First-principles data

We ran DFT-PBE on 24R-SiC (space group R3m) (+1.2% uniaxial strain along [1-100]) and found that its mean strain normal to the load axis is -0.166 %. When w-BN (space group P6₃mc) (uniaxial strain ε = +1.2% along [1-100]) is calculated with DFT-PBE, the mean strain normal to the load axis is -0.109 %. We ran DFT-PBEsol on Al₂CuNi (space group Imm2) (uniaxial strain ε = +1% along [001]) (remark: doubtful) and found that its mean strain normal to the load axis is -0.268 %. When BaPb3 (space group R-3m) (+1% uniaxial strain along [0001]) is calculated with DFT (LDA), the mean strain normal to the load axis is -0.283 %. When ordered CdS₀.₅Te₀.₅ (space group P3m1) (uniaxial strain ε = -0.5% along [11-20]) is calculated with DFT-PBEsol, the mean strain normal to the load axis is 0.193 %. We ran DFT-PBEsol on CdSiMoO₆ (space group P312) (uniaxial strain ε = +2.4% along [1-100]) and found that its mean strain normal to the load axis is -0.876 %. We ran DFT-PBEsol on Zr₃Si₃N₈ (space group R-3m) (uniaxial strain ε = +0.5% along [11-20]) and found that its mean strain normal to the load axis is -0.168 %. When ordered Sc₀.₅In₀.₅N (space group P-3m1) (uniaxial strain ε = -2.4% along [0001]) is calculated with DFT-PBE, the mean strain normal to the load axis is 0.498 %. We ran DFT-PBEsol on AlScO₃ (space group R3m) (uniaxial strain ε = +1% along [11-20]) and found that its mean strain normal to the load axis is -0.335 %. When FeMnCr₄B₄ (space group P4/m) (uniaxial strain ε = +0.75% along [001]) is calculated with DFT-PBEsol, the mean strain normal to the load axis is -0.212 %. When SnVSe₄ (space group P-3m1) (uniaxial strain ε = +2% along [11-20]) is calculated with PBE+D3(BJ), the mean strain normal to the load axis is -0.648 %. We ran DFT-PBEsol on CrMo₂Hf₃N₆ (space group P3m1) (uniaxial strain ε = +2% along [11-20]) (remark: not the ground state) and found that its mean strain normal to the load axis is -0.412 %. When ordered In₀.₅Al₀.₅Sb (space group P-4m2) (uniaxial strain ε = +1.6% along [001]) is calculated with DFT-PBEsol, the mean strain normal to the load axis is -0.534 %. We ran DFT-PBE on CoPtOSe (space group R3m) (uniaxial strain ε = -1.5% along [11-20]) and found that its mean strain normal to the load axis is 0.454 %. We ran DFT-PBE on MoNbTi₂N₄ (space group P3m1) (uniaxial strain ε = +0.5% along [1-100]) and found that its mean strain normal to the load axis is -0.134 %. We ran DFT-PBEsol on GaInO₃ (space group R-3) (uniaxial strain ε = -0.8% along [0001]) and found that its mean strain normal to the load axis is 0.254 %. When Zr₂HfSr₃O₉ (space group P4/mmm) (uniaxial strain ε = -1% along [001]) is calculated with DFT-r2SCAN, the mean strain normal to the load axis is 0.185 %. We ran DFT-PBEsol on Ni₃CoSi₄ (space group R3) (uniaxial strain ε = +2% along [0001]) and found that its mean strain normal to the load axis is -0.624 %. When NiPd₅Te₆ (space group P-3m1) (uniaxial strain ε = -1.5% along [0001]) is calculated with DFT-PBE, the mean strain normal to the load axis is 0.483 %. When Pd₃Co₇ (space group P3m1) (uniaxial strain ε = -0.5% along [1-100]) is calculated with DFT-PBE, the mean strain normal to the load axis is 0.158 %. We ran PBE+D3(BJ) on ZrSiTe (space group P4/nmm) (uniaxial strain ε = -1% along [110]) and found that its mean strain normal to the load axis is 0.318 %. When tetragonal InTe (space group I4/mcm) (uniaxial strain ε = -1.5% along [110]) is calculated with DFT-PBE, the mean strain normal to the load axis is 0.280 %. We ran DFT-PBEsol on delta-MoN (space group P6₃mc) (uniaxial strain ε = +1.2% along [0001]) and found that its mean strain normal to the load axis is -0.360 %. When Ta3W3N4 (space group P4mm) (-0.5% uniaxial strain along [110]) is calculated with DFT-r2SCAN, the mean strain normal to the load axis is 0.120 %.